{"formula": "Ga₂InAs₂Sb", "sg": "No. 119", "case": "substitutional Si impurity at the Ga site, 1 in 10", "xc": "DFT-HSE06", "remark": "doubtful: it includes the strain energy of another functional's geometry", "substitution energy [eV]": 1.6}
{"formula": "YPd3S4", "sg": "Pm-3n", "case": "Br substituting for S, 1 in 16", "xc": "MACE-MPA-0 (machine-learned potential)", "substitution energy [eV]": 0.5}
{"formula": "ZrTiSe4", "sg": "P2/m", "case": "Bi substituting for Ti, 1 in 4", "xc": "r2SCAN+SOC", "remark": "doubtful: it includes the strain energy of another functional's geometry", "substitution energy [eV]": 3.7}
{"formula": "Al₄Ag", "sg": "No. 139", "case": "substitutional Pd impurity at the Ag site, 1 in 5", "xc": "PET-OMAD-S (machine-learned potential)", "substitution energy [eV]": -1.5}
{"formula": "AgMgCa₄", "sg": "No. 123", "case": "substitutional Au impurity at the Ag site, 1 in 4", "xc": "DFT-r2SCAN", "substitution energy [eV]": -1.1}
{"formula": "La4NiGa3", "sg": "Pmm2", "case": "Y substituting for La (9-fold site), 1 in 16", "xc": "DFT-HSE06", "substitution energy [eV]": -0.2}
{"formula": "Y2Au3Zn4Al", "sg": "P-4m2", "case": "Ag substituting for Zn (site 3 of 3), 1 in 16", "xc": "DFT-HSE06", "remark": "doubtful: it includes the strain energy of another functional's geometry", "substitution energy [eV]": 0.5}
{"formula": "SeO₂", "sg": "No. 26", "case": "substitutional Al impurity at the Se site (site 2 of 2), 1 in 8", "xc": "r2SCAN+D3(BJ)", "remark": "doubtful: it includes the strain energy of another functional's geometry", "substitution energy [eV]": -3.6}
{"formula": "Y2Sc3In3N8", "sg": "C2/m", "case": "Lu substituting for Y, 1 in 4", "xc": "DFT-PBEsol", "substitution energy [eV]": -0.3}
{"formula": "Al₂MgSe₄", "sg": "No. 111", "case": "substitutional Ga impurity at the Al site, 1 in 8", "xc": "SG4", "substitution energy [eV]": 0.6}
{"formula": "AuNb₃", "sg": "No. 223", "case": "substitutional W impurity at the Nb site, 1 in 24", "xc": "r2SCAN+D3(BJ)-ATM", "substitution energy [eV]": 0.8}
{"formula": "Fe3O4", "sg": "I41/amd", "case": "Re substituting for Fe (6-fold site), 1 in 12", "xc": "BLYP", "remark": "doubtful: it includes the strain energy of another functional's geometry", "substitution energy [eV]": -0.8}